DFT results

half-Heusler HfNiSn (F-43m); SevenNet-0 (machine-learned potential); bulk modulus: 126 GPa
Hg₆S₂SeTe₃ (No. 12), in the Pb₆S₂SeTe₃ lattice; TM; density of states N(E) averaged over approximately EF ± 0.4 eV: 0.535 states/eV per atom